First-principles data

Within BEEF-vdW, Se_N (site 1 of 3) in ScHf5N5 in P-1 (1 in every 15 substituted) is found to have a density of states within about 0.4 eV of the Fermi energy of 0.348 states/eV per atom.
Within WC, YRhPtSi2 in P4/nmm is found to have a density of states within about 0.4 eV of the Fermi energy of 0.376 states/eV per atom.
Within PBEsol, a neutral Ir vacancy in HfIr4Al3 in P4/mmm (32-atom cell) is found to have a density of states within about 0.4 eV of the Fermi energy of 0.298 states/eV per atom.
Sb_Ti in NiAs-type TiS (1 in every 18 substituted) was studied in HSE06, where its density of states within about 0.4 eV of the Fermi energy equals 0.393 states/eV per atom.
Within vdW-DF2, Y2Sc4Sn3O2 in I4/mmm is found to have a density of states within about 0.4 eV of the Fermi energy of 0.555 states/eV per atom.
Within TM, V_Te⁰ (site 2 of 2) in Y8CuTe4Se3 in R-3m (32-atom host supercell) is found to have a density of states within about 0.4 eV of the Fermi energy of 0.522 states/eV per atom.
Within HSE06, V6B3C in C2/m is found to have a density of states within about 0.4 eV of the Fermi energy of 0.329 states/eV per atom.
Within PBEsol, Ba6RhPd2Au in R3 is found to have a density of states within about 0.4 eV of the Fermi energy of 0.605 states/eV per atom.
Within r2SCAN+SOC, Si substituting for Ge (site 2 of 3) in Ti3Ta3Ge4 in C2 (1 in 12) is found to have a density of states within about 0.4 eV of the Fermi energy of 0.356 states/eV per atom.
Sn substituting for Sb (site 3 of 3) in Mo2Sb3 in C2/m (1 in 18) was studied in r2SCAN+rVV10 (remark: doubtful: the average over energy may be far from the value at the Fermi level itself, and can even change the other way), where its density of states within about 0.4 eV of the Fermi energy equals 0.447 states/eV per atom.
Hf3Zr3CoSb2 in P-62m was studied in HSE06, where its density of states within about 0.4 eV of the Fermi energy equals 0.525 states/eV per atom, its G_Hill equals 82.81 GPa, its Hill-averaged Young's modulus equals 205.2 GPa, its C11 equals 235.3 GPa, its C12 equals 86.01 GPa and its C13 equals 80.72 GPa.
Within r2SCAN+SOC, Mo_Hf (next to 3 C and 3 N) in Hf2ZrC2N in P3m1 (1 in every 8 substituted) is found to have a density of states within about 0.4 eV of the Fermi energy of 0.243 states/eV per atom.
Experimentally, NpAs (Fm-3m) has an ordered moment of 2.5 μB (for Np, 4.2 K). B2 NpAs was studied in HSE06, where its density of states within about 0.4 eV of the Fermi energy equals 0.595 states/eV per atom, its DOS spin polarization near E_F equals 83.47 % and its largest single-site spin moment (m_max) equals 3.678 μ_B.
Within HISS, Na_Ti in MoSi2-type Ti2Pd (1 in every 18 substituted) is found to have a density of states within about 0.4 eV of the Fermi energy of 0.531 states/eV per atom.
Within r2SCAN+SOC, HfSe in P63/mmc is found to have a density of states within about 0.4 eV of the Fermi energy of 0.318 states/eV per atom.
Within PBEsol, Mg6FePd5In2 in C2/m (intermediate defect pair) is found to have a density of states within about 0.4 eV of the Fermi energy of 0.504 states/eV per atom, a DOS spin polarization near E_F of -29.51 %, a net spin magnetic moment per cell of 3.582 μ_B, a largest single-site spin moment (m_max) of 2.081 μ_B and an E_int of the pair (< 0 for attraction) of 0.103 eV.
Ti2Ta3Si4 in P21/c was studied in r2SCAN, where its density of states within about 0.4 eV of the Fermi energy equals 0.402 states/eV per atom.
Cl_Se in Zr2Se in P63/mmc (1 in every 8 substituted) was studied in GFN1-xTB (tight binding) (remark: doubtful: it relaxed to a cell whose proportions differ from the given one's by over 8%), where its density of states within about 0.4 eV of the Fermi energy equals 4.343 states/eV per atom.
V_Nb⁰ (site 3 of 5) in TiNb14Al in P4/mmm (32-atom host supercell) was studied in PBEsol, where its density of states within about 0.4 eV of the Fermi energy equals 1.221 states/eV per atom.
Within rMS-RPBEl, V_Ir⁰ (site 2 of 3) in Sc2Ir5B4 in Fmmm (33-atom host supercell) is found to have a density of states within about 0.4 eV of the Fermi energy of 0.350 states/eV per atom.
Within PBEsol, Y8CuAu5Zn2 in I4/mmm is found to have a density of states within about 0.4 eV of the Fermi energy of 0.697 states/eV per atom, a G_Hill of 36.80 GPa, a Hill-averaged Young's modulus of 96.49 GPa, an ω_max(Γ) of the simulation cell of 180.0 cm^-1, an energy of mixing ΔE_mix (reference states: Y4Au3Zn and Y4Cu3Zn, both in space group P4/mmm) of -1.196 meV per atom and a ν_VRH of 0.311.
V_P⁰ (5-fold site) in In2PSb in P-1 (36-atom host supercell) was studied in HSE06, where its density of states within about 0.4 eV of the Fermi energy equals 0.263 states/eV per atom.
Within PBEsol, a neutral Ag-on-Y antisite in Y3Pd3Ag2 in P63/mcm (32-atom cell) is found to have a density of states within about 0.4 eV of the Fermi energy of 0.589 states/eV per atom.
Within PBEsol, Cu substituting for Ni (next to 4 Fe, 4 Ni and 4 Pt) in Fe3CoPtNi3 in P4mm (1 in 12) is found to have a density of states within about 0.4 eV of the Fermi energy of 0.962 states/eV per atom, a DOS spin polarization near E_F of -30.64 %, a net spin magnetic moment per cell of 46.1 μ_B and a largest single-site spin moment (m_max) of 2.688 μ_B.